DFT results

| formula | space group | theory | heat of formation [eV atom⁻¹] |
|---|---|---|---|
| ordered Hf0.5Ti2.5C | Pm | DFT (PBEsol) | -0.45 |